DFT results

| formula | system | functional | remark | result |
|---|---|---|---|---|
| interstitial H near the HfO2/Ga-terminated GaAs(001) interface | 2.5 Å into the GaAs from interface 2, the lower cation-terminated (001) face of GaAs against HfO2, bonded to 1 As at charge +1, bonded to 1 Ga at charge -1 | hybrid DFT (HSE06) | one site in one model; a metastable level; this method missed its lab check; includes rebonding | optical (vertical) defect level for charge 0 → +1, referenced to the valence band edge of GaAs 0.44 eV; lattice relaxation energy following the vertical 0 → +1 transition 0.77 eV; ΔQ = (Σ mi ΔR_i²)^½ between charge states +1 and 0 15.9 amu^½ Å |
| an As vacancy near the interface of Al2O3 on Ga-terminated GaAs(001) | 7.6 Å into the GaAs from interface 1, the upper cation-terminated (001) face of GaAs against Al2O3, at a site bonded to 4 Ga | hybrid DFT (HSE06) | one site in one model; a metastable level; this method missed its lab check | optical (vertical) defect level for charge +3 → +2, referenced to the valence band edge of GaAs 0.43 eV; lattice relaxation energy following the vertical +3 → +2 transition 0.40 eV; optical (vertical) defect level for charge +2 → +3, referenced to the valence band edge of GaAs -0.51 eV; lattice relaxation energy following the vertical +2 → +3 transition 0.54 eV; ΔQ = (Σ mi ΔR_i²)^½ between charge states +3 and +2 5.4 amu^½ Å |